Computed values

| crystal | space group | functional | ε′(633 nm) | dielectric loss factor ε″ at 633 nm wavelength |
|---|---|---|---|---|
| Sc3RuGa3Si2 | P-62m | r²SCAN | 9.6 | 19 |